Simulation summary

r2SCAN predicts that PbLa2ZrO6 (space group R32) has a directional harmonic mean hole mass ⟨1/mh*⟩⁻¹ of 2.230 m₀. HSE06 gives Cs2GeCl5Br (space group I4mm) (+3% [001] uniaxial strain, lateral dimensions fixed) (remark: doubtful) a directional harmonic mean hole mass ⟨1/mh*⟩⁻¹ of 1.904 m₀. LDA predicts that GeH3Cl (space group Cmc21) (under 4 GPa pressure) has a directional harmonic mean hole mass ⟨1/mh*⟩⁻¹ of 0.787 m₀. r²SCAN+SOC gives CsLi2Br3 (space group P-4m2) a directional harmonic mean hole mass ⟨1/mh*⟩⁻¹ of 1.346 m₀. LDA predicts that C6H6BrN (space group P21/m) (under 1.5 GPa pressure) (remark: doubtful) has a directional harmonic mean hole mass ⟨1/mh*⟩⁻¹ of 3.649 m₀. r2SCAN predicts that MgYNO (space group Pca21) (same cell size and shape as MgLaNO) (remark: doubtful) has a directional harmonic mean hole mass ⟨1/mh*⟩⁻¹ of 0.852 m₀. HSE06 gives Cs4CdSc2Cl12 (space group R-3m) (applied [11-20]–[1-100] shear of +1.12%) (remark: doubtful) a directional harmonic mean hole mass ⟨1/mh*⟩⁻¹ of 1.992 m₀. LAK predicts that RbSr2BiO5 (space group Immm) (remark: doubtful) has a directional harmonic mean hole mass ⟨1/mh*⟩⁻¹ of 2.653 m₀.